Calculated properties

monoclinic dimagnesium tricarbide in C2/m, anion: C; r²SCAN; energy change on hydrolysis to give CH4 -3.78 eV per H₂O